OOH adsorbed on Mo(110) precovered with 2.9 (CH3)3CN per nm², 1.75 nm² cell by rev-vdW-DF2 (remark: an adsorbed state may be short-lived; only a state on top of the layer, and a chemisorbed one may have been missed) -> O-O bond length within the adsorbate 1.39 Å, O-H bond length within the adsorbate 0.98 Å